compound  space group  method  E_f [eV per atom]
KRbMg3GeP4  P2  PBEsol  -0.51
K3Li3P2  R-3m  r²SCAN  -0.55